First-principles data

[AM05] Al2 Pd1 Pt3 Y2 [P3m1]: density of states within about 0.2 eV of the Fermi level = 0.531 states/eV per atom
[DFT (PBEsol)] Mg3 S2 Te4 Zn3 [Cm] (remark: doubtful): mean electronic relative permittivity = 6.652, long-wavelength refractive index (mean over directions) = 2.579
[DFT (PBEsol)] Ag1 Ca2 I1 O6 [R3] (remark: doubtful): hole mass (harmonic mean over directions) = 4.052 m_e
[DFT (PBEsol)] MgScSn2 [P4/mmm]: elastic constant C33 = 110.2 GPa, elastic constant C44 = 19.51 GPa, Drude plasma energy (mean over directions) = 6.192 eV, Drude plasma energy (in the basal plane) = 6.550 eV, Drude plasma energy (along c) = 5.406 eV, resistivity times mean free path, ρλ (mean over directions) = 10.34 10⁻¹⁶ Ω m²
[DFT (PBEsol)] ZrWV2 [Fm-3m]: elastic Debye temperature = 256.2 K
[DFT (PBEsol)] Ba1 Ca1 N4 [C2], biaxially strained by -3% in the (001) plane: density of states within about 0.2 eV of the Fermi level = 0.449 states/eV per atom, energy relative to the unstrained cell = 7.815 meV/atom, mean in-plane stress, positive in tension = -2.800 GPa
[hybrid DFT (HSE06)] Al1 C1 Co2 Fe1 [P4/mmm], biaxially strained by +1% in the (100) plane: volume = 10.9 Å³/atom
[PET-OMAD-S+D3(BJ) (machine-learned potential)] S6 Sn1 Ti1 Zr1 [P3m1], under uniaxial strain of -2% in the [11-20] direction: lowest optical phonon at the zone centre (negative if imaginary) = 34.32 cm⁻¹